Computed values

| Formula | Symmetry | Case | Method | Electronic DOS in a window of about ±0.4 eV centered on the Fermi energy [states/eV per atom] |
|---|---|---|---|---|
| Ir3InAl2 | P4/mmm, tetragonal | substitutional gallium impurity at the indium site, substitution level 1/4 | HLE17 | 0.255 |
| Ge10Si5C | P1, triclinic | neutral germanium vacancy (site 5 of 10), 32-atom supercell | DFT-HSE06 | 0.120 |